DFT results

1. NbWS₄, 2D form, -1.5% equibiaxial in-plane strain: GFN1-xTB (tight binding) lowest optical phonon at the zone centre (negative if imaginary) 112.6 cm⁻¹
2. SnGe₃Si₂N₈ (space group #6): MACE-MPA-0 (machine-learned potential) volume 13 Å³ per atom
3. Cs₄SrCo₃F₁₂ (space group #1): r²SCAN net magnetic moment 0.1 μB per atom
4. Ba₂YGaTe₅ (space group #36), -3.6% [001] uniaxial strain: LDA longest distance from Ga to its first shell of neighbours 2.710 Å, mean transverse strain 1.361 %